{"formula": "amorphous gallium zinc oxide with an atomic Ga:Zn ratio of 1:5", "case": "O atom (neighbours Zn at 1.98 Å (which has 4 O), Zn at 2.02 Å (4 O), Zn at 2.10 Å (3 O), Zn at 2.16 Å (4 O), Zn at 2.30 Å (4 O); 2.86 Å from the defect) at an O vacancy (charge 0; the missing O was bonded to 4 Zn; nearest metals Zn at 1.5 Å, Zn at 1.5 Å, Zn at 1.9 Å, Zn at 2.4 Å and Zn at 3.4 Å), broadening of 1 eV, energy axis shifted so the ZnO peak matches experiment", "xc": "LAK with a full core hole on r2SCAN geometries", "remark": "not checked against measurements; a learned potential made the glass", "absolute height of the 1st of 4 peaks in the oxygen K-edge absorption spectrum [Mb]": 0.87, "O K-edge absorption cross section at the 2nd of 4 peaks [Mb]": 0.89, "maximum cross-section of the 3rd of 4 peaks in the O K-edge absorption spectrum [Mb]": 0.45, "maximum cross-section of the 4th of 4 peaks in the O K-edge absorption spectrum [Mb]": 0.34}
{"formula": "amorphous InGaZnO₄ generated with a cooling rate of 3 K/ps", "case": "Ga atom (bonded to 4 O; 3.60 Å from the defect) at an O vacancy (charge +2; the missing O was bonded to 1 Ga and 2 Zn; nearest metals Zn at 2.1 Å, Ga at 2.1 Å, Zn at 2.9 Å, In at 2.9 Å and Ga at 3.1 Å)", "xc": "HSE06 on r2SCAN geometries", "remark": "such values missed their lab check; a learned potential made the glass; includes a lasting rearrangement of the glass", "⁷¹Ga quadrupolar coupling constant C_Q [MHz]": -21.6}
{"formula": "wurtzite gallium mononitride", "case": "In_Ga–Be_Ga, charge 0, spin 1/2, about C1 symmetry, nucleus: Ga with 4 N at 1.91 to 1.94 Å, 1.94 Å from the atom with the most spin", "xc": "hybrid DFT (HSE06)", "CQ(⁶⁹Ga) [MHz]": 13.0, "ηQ": 0.32, "N↑ − N↓ in the atom's Voronoi cell [electrons]": -0.005, "atomic s spin population ρs (PAW sphere) [electrons]": -0.005, "net p-electron spin within the atom's projector augmented-wave sphere [electrons]": -0.011, "d-orbital spin population in the atom's PAW sphere [electrons]": 0.009}
{"formula": "β-Si₃N₄(0001) surface terminated with 6.0 NH₂ and 6.0 NH per nm²", "case": "band of the symmetric N-H stretch of NH2 bonded to Hf (the higher in wavenumber of 2 such; one mode per cell) at the reacting site after the step N-H* + N-Hf(NH2)3* → (N)2Hf(NH2)2* + NH3 (earlier: HfCl4 binds at N-H and loses Cl as HCl, then NH3 replaces the grafted group's Cl with NH2, releasing HCl (three times)), 1.5 nm² supercell", "xc": "DFT (PBEsol)", "remark": "not checked against measurements; the product may have lower forms; rough, from few k-points", "IR intensity per cell summed over both in-plane directions [km/mol]": 1.5}
{"formula": "reaction Rh(CH2CHCH2)(CO)2* → Rh(CH2CHCH2)(CO)* + CO* on Si-terminated MnP-type RhSi(011) (axes b < a < c) precovered with 3.8 N(CH3)2 per nm²", "case": "1.58 nm² surface supercell", "xc": "harmonic transition-state theory on r2SCAN+rVV10//rev-vdW-DF2", "remark": "the same calculation in rev-vdW-DF2 missed its lab check on clean surfaces' barriers; may be too fast, as any rise to the separated fragments isn't counted", "lg(k_fwd/s⁻¹) at 200 °C": 2.7, "lg(k_fwd/s⁻¹) at 300 °C": 4.5, "lg(k_fwd/s⁻¹) at 400 °C": 5.8, "base-10 logarithm of the reaction probability per incident gas molecule at 300 °C, if not blocked by the layer": 0.0}
{"formula": "CoSi₂(001)/Pca2_1-Hf₀.₅Zr₀.₅O₂(001)/CoSi₂(001) junction in short circuit with Si termination of both electrodes", "case": "8 cation planes thick, ordered alloy, fluorite-type CoSi2 strained to fit the film, abrupt single-domain model, polarization counted from cubic fluorite, with 1/2 O added for each outermost cation at its top interface, polarized away from the top interface", "xc": "r2SCAN+rVV10", "remark": "not checked against measurements; the electrode is strained by up to 5.1%", "change in the top electron barrier on going from the stoichiometric to the off-stoichiometric interface [eV]": 1.02}
{"formula": "fluorinated bixbyite Y2O3(111), with 3.1 bridging F per nm²", "case": "C atom (in C5HF6O2; bonded to H and 2 C) of reacted hexafluoroacetylacetone (enol) (split into C5HF6O2 (on Y) and H (on O)), coverage 0.52 per nm²", "xc": "r2SCAN on r2SCAN+rVV10 geometries", "remark": "other products may be lower", "atoms-in-molecules (AIM) charge on C in the ground state [e]": 0.09}
{"formula": "otherwise H-passivated Si(001)-2×1 surface with rebonded SB steps", "case": "reaction CH3* + H* → CH4(g) (recombinative desorption) at the two atoms of the upper terrace's last dimer (Si-CH3 and Si-H), surface cell area 4.73 nm²", "xc": "transition-state theory on HSE06-D3(BJ)//r2SCAN+rVV10", "remark": "r2SCAN+rVV10 missed its lab check on barriers; a bare dimer is flat rather than buckled in some state", "log10[k(400 °C)/s⁻¹]": -7.5, "log10[k(600 °C)/s⁻¹]": -2.7, "log10[k(800 °C)/s⁻¹]": 0.4, "log10[k(1000 °C)/s⁻¹]": 2.4}
{"formula": "the reaction MoH2Cp2* → MoHCp2* + H* on Si-terminated tetragonal MoSi2(112) precovered with 7.3 H per nm²", "case": "1.65 nm² cell", "xc": "rev-vdW-DF2", "remark": "this method missed its lab check on clean surfaces' barriers; the surface itself rearranges; any barrier to entering the layer is left out", "apparent activation energy relative to the gas-phase reactant [eV]": -0.77}
{"formula": "homogeneous gas-phase protolytic reaction between AlH(CH₃O)(CH₃) and CH₃OH producing AlH(CH₃O)₂ and CH₄", "xc": "transition-state theory with Eckart tunneling on ωB97M-V//ωB97X-D3(BJ)", "remark": "this method missed its lab check on rates; overstated, as the saddle lies below the reactants", "high-pressure-limit log₁₀(reaction efficiency per collision) at 100 °C": -3.8, "high-pressure-limit log₁₀(reaction efficiency per collision) at 200 °C": -4.1, "high-pressure-limit log₁₀(reaction efficiency per collision) at 300 °C": -4.3, "high-pressure-limit log₁₀(reaction efficiency per collision) at 400 °C": -4.4}
{"formula": "non-crystalline In–Ga–Zn oxide with [In]:[Ga]:[Zn] = 1:1:4", "case": "Ga atom (with a share of the trapped electrons; neighbours O at 1.89, 1.90 and 2.00 Å; nearest metal Ga at 2.65 Å; 1.51 Å from the defect) at an O vacancy (charge 0; the missing O was bonded to 2 Ga and 2 Zn; nearest metals Ga at 1.5 Å, Ga at 1.6 Å, Zn at 2.5 Å, Zn at 2.8 Å and Zn at 3.3 Å)", "xc": "DFT (r2SCAN)", "remark": "such values missed their lab check; a learned potential made the glass; includes a lasting rearrangement of the glass; the sign means little, as η is near 1", "⁷¹Ga quadrupolar coupling constant C_Q [MHz]": 18.1, "asymmetry parameter η of the electric field gradient tensor": 0.81}
{"formula": "amorphous SiO₂ with a surface OH density of 4.1 nm⁻²", "case": "etch step (*O)3SiF + HBr(g) → (*O)2SiBrF + *OH (HBr breaking the Si-O back bond), 1.45 nm² slab cell, reaction at the Si with starting bonds of 1.58 Å to F and 1.60, 1.61 and 1.63 Å to O, of which the 1.63 Å one is cleaved", "xc": "HSE06-D3(BJ)//r2SCAN+rVV10", "remark": "r2SCAN+rVV10 missed its lab check on barriers; one patch of a glass that a learned potential made; one site of one small amorphous model; the reference surface relaxed to a lower form; the surface is metastable, as it has a lower form", "E_act (adsorbed reactants → TS) [eV]": 1.31, "ETS (relative to separated reactants) [eV]": 0.97, "reverse barrier [eV]": 1.64, "effective barrier (largest energy rise from an earlier to a later state along the pathway) [eV]": 1.31}
{"formula": "amorphous indium gallium oxide with an atomic In:Ga ratio of 2:1", "case": "O atom (bonded to 4 In; 2.36 Å from the defect) at interstitial H (charge -1; as a hydroxyl; nearest metals In at 2.4 Å, In at 2.5 Å, In at 2.5 Å, In at 2.9 Å and Ga at 3.2 Å)", "xc": "HSE06 on r2SCAN geometries", "remark": "such values missed their lab check; a learned potential made the glass; it may ionize in a larger cell; metals trap two of the electrons, and in HSE06 such forms are almost never as stable as charge +1; includes a lasting rearrangement of the glass; the sign means little, as η is near 1", "C_Q (e²qQ/h) of ¹⁷O [MHz]": -2.71}
{"formula": "monoclinic zirconium(IV) oxide", "case": "Ta_Zr–Cl_O, lowest-energy configuration for each charge state", "xc": "DFT (r2SCAN)", "remark": "not checked against measurements", "relaxation volume ΔV_rel of the +1 charge state, Fermi energy at the valence band edge [Å^3]": -0.3, "relaxation volume at charge +1, Fermi level at the bottom of the conduction band [Å^3]": -0.2}
{"formula": "pristine hexagonal La₂O₃(0001)", "case": "surface O atom (bonded to O and 3 La; 2.3 Å below the adsorbate-free surface's top heavy atom; one of 2 alike) beside reacted H2O2 (split into 2 × OH (on La)), surface coverage 0.83 nm⁻²", "xc": "HSE06 ΔSCF on r2SCAN+rVV10 geometries", "remark": "its lab check passed, but had no case like this; the substrate's O line converged slowly; other products may be lower; a little less sure, as it converged slowly", "EB(O 1s) − EB(substrate O 1s) [eV]": 3.07}
{"formula": "a Ge dangling bond (backed by two Ge and one O) with Sb in place of the Ge near the interface of HfO2 on Ge(001)", "case": "0.3 Å into the Ge from interface 2, the lower (001) face of Ge against HfO2", "xc": "HISS", "remark": "one site in one model; shallow levels aren't counted", "Fermi-level-independent charge state within the band gap of Ge [e]": 0.00}